According to r2SCAN, Rb2YGaBr6 (rubidium yttrium gallium bromide) [R-3, rhombohedral] has a volume of 37.1 Å³/atom.